Pb2SnMg2S5 (space group R3m)
functional: PBEsol
remark: doubtful: the gap is so narrow that the bands may be inverted
harmonic mean of the directional hole effective masses: 0.273 m_e

HfZr2TiO8 (space group P-42m), -0.75% biaxial strain in the (001) plane
functional: PBEsol
remark: doubtful
harmonic mean of the directional hole effective masses: 2.381 m_e

LiInS2 (space group R3m)
functional: PBE
harmonic mean of the directional hole effective masses: 0.786 m_e

TlSrLaWO6 (space group F-43m), on the lattice of KSrLaWO6
functional: revPBE
harmonic mean of the directional hole effective masses: 0.990 m_e

Sr2TiSnO6 (space group P4/mmm)
functional: SCAN
remark: doubtful
harmonic mean of the directional hole effective masses: 1.119 m_e

SnGeSSe (space group Pm)
functional: PBEsol
harmonic mean of the directional hole effective masses: 0.497 m_e

ThCdSe3 (space group Cmcm)
functional: PBEsol
remark: doubtful
harmonic mean of the directional hole effective masses: 0.274 m_e

ScAlN2 (space group R-3m), -1% biaxial strain in the (10-10) plane
functional: PBEsol
harmonic mean of the directional hole effective masses: 0.483 m_e
strain-induced change in total energy: 3.385 meV atom⁻¹
average in-plane normal stress (+ tensile, − compressive): -5.419 GPa

RbFeZr2O6 (space group Amm2)
functional: PBEsol
remark: not the ground state
harmonic mean of the directional hole effective masses: 2.150 m_e
highest spin moment of any atom: 3.506 Bohr magnetons

La2AsF2Cl (space group P4mm)
functional: r²SCAN
remark: doubtful
harmonic mean of the directional hole effective masses: 0.401 m_e

Mg3Cd2O5 (space group I4/mmm)
functional: PBE
harmonic mean of the directional hole effective masses: 0.696 m_e

BaPbTi2O6 (space group P4mm)
functional: WC
remark: doubtful
harmonic mean of the directional hole effective masses: 1.596 m_e

SnSi3O8 (space group Imm2)
functional: PBE
harmonic mean of the directional hole effective masses: 1.428 m_e
energy relative to the Cmmm ordering: 2.987 meV atom⁻¹

PtSe2, 2D slab
functional: PBEsol
remark: doubtful
harmonic mean of the directional hole effective masses: 6.022 m_e

Zn2GeSiN4 (space group Pc), +1.5% biaxial strain in the (010) plane
functional: PBEsol
remark: doubtful
harmonic mean of the directional hole effective masses: 0.683 m_e

WSeS (space group P-3m1)
functional: GFN1-xTB (tight binding)
harmonic mean of the directional hole effective masses: 1.015 m_e

Pb3CdTe4 (space group R-3m)
functional: LAK
harmonic mean of the directional hole effective masses: 0.226 m_e

Ba3HfTi2O9 (space group P4mm), -1% uniaxial strain along [001]
functional: PBE
remark: doubtful
harmonic mean of the directional hole effective masses: 1.307 m_e

WMoO6 (space group P21)
functional: LDA
remark: doubtful
harmonic mean of the directional hole effective masses: 1.690 m_e

low quartz (SiO2), +1% biaxial strain in the (0001) plane, other dimensions held
functional: PBE
remark: doubtful: the differences between the cells may be largely numerical noise or rounding
harmonic mean of the directional hole effective masses: 3.266 m_e

NaCl-type KI
functional: LDA
harmonic mean of the directional hole effective masses: 0.841 m_e

Zn6S5Se (space group P3m1), -1% biaxial strain in the (0001) plane
functional: PBE
harmonic mean of the directional hole effective masses: 0.417 m_e

delafossite ScCuO2 (space group R-3m), +0.75% shear strain between [11-20] and [1-100]
functional: PBEsol
remark: doubtful
harmonic mean of the directional hole effective masses: 0.895 m_e

InGaO3 (space group R-3), -2.4% biaxial strain in the (0001) plane
functional: PBEsol
harmonic mean of the directional hole effective masses: 1.357 m_e
strain-induced change in total energy: 16.16 meV atom⁻¹
average in-plane normal stress (+ tensile, − compressive): -9.565 GPa